We ran HSE06 + spin-orbit coupling on Ag3SbSe2S2 (No. 5) and found that its σ/τ at zero doping and T = 600 K is 9.9e-05 ×10¹⁸ per Ω m s and its σ/τ at zero doping and T = 900 K is 0.0065 ×10¹⁸ per Ω m s.

When BaLa2IrO6(O2) (No. 10) (T/K = 600) is calculated with r2SCAN, the cubic anharmonic force as a percentage of the harmonic force at classical thermal displacements is 23, the percentage contribution of four-phonon processes to the scattering of heat-carrying phonons is 15 and the coherence contribution to lattice thermal conductivity in percent is 22.

When C9H9Br2CuN2 (No. 12) is calculated with r2SCAN+rVV10, the mean force-constant self-term for N is 700 N/m, the mean force-constant self-term for H is 229 N/m, the mean force-constant self-term for Cu is 45 N/m, the mean force-constant self-term for C is 802 N/m and the mean force-constant self-term for Br is 51 N/m.

We ran r2SCAN on Ho2S3 (Pnma) (at 300 K) and found that its κph ∥ a is 2.9 W/mK, its b-axis lattice thermal conductivity is 4.5 W/mK and its κL,c is 3.0 W/mK.